Simulation summary

NiCo3 in I4/mmm, Ga_Co (site 2 of 2), site fraction 1/24
functional: MACE-MPA-0 (machine-learned potential)
substitutional energy: -0.51 eV